Simulation summary

amorphous HfO2 with 6.7 OH per 100 Å² of surface, methoxo(methyl)bis(methylcyclopentadienyl)hafnium adsorbed on a full inhibitor layer of ethanol (bound by EtOH + OH* → C2H5O* + H2O; 5.9 per nm²), less one molecule per cell,, 1.19 nm² cell
functional: transition-state theory on r²SCAN+rVV10
remark: not checked against measurements; one patch of a glass that a learned potential made; with estimated vibrations
activation energy of non-dissociative desorption at 250 °C (Arrhenius): 0.84 eV
log10 of the frequency factor for molecular desorption in s⁻¹ at 250 °C: 18.8
decadic logarithm of the molecular desorption rate constant in s⁻¹ at 150 °C: 8.7
decadic logarithm of the molecular desorption rate constant in s⁻¹ at 250 °C: 10.6
decadic logarithm of the molecular desorption rate constant in s⁻¹ at 350 °C: 11.9